Compound; Symmetry; Theory; Result
Al4TaTi; Amm2, #38; r²SCAN; bulk resistivity at room temperature 16 μΩ·cm
Y2TeSeF2; C2/m, #12; r²SCAN+D3(BJ)-ATM; ΔEf -3.0 eV/atom
Mg2EuAs2; P-3m1; GGA-PBEsol; atomic volume 23 Å³ per atom
NiFe2Si; F-43m, #216; GGA-PBEsol; lowest Γ-point phonon frequency excluding acoustic modes (imaginary reported as negative) 233.3 cm⁻¹